We ran r2SCAN+rVV10 on Zn on Sb's site in stibnite Sb2S3 [Pnma] (on the 4c site with 6 S neighbours at a mean 2.84 Å) and found that its distance from the Zn atom to its nearest neighbour, S (charge +1) is 2.32 Å, its displacement of the Zn atom from the lattice site (charge +1) is 0.77 Å, its distance from the Zn atom to its nearest neighbour, S (charge -1) is 2.25 Å and its displacement of the Zn atom from the lattice site (charge -1) is 1.07 Å.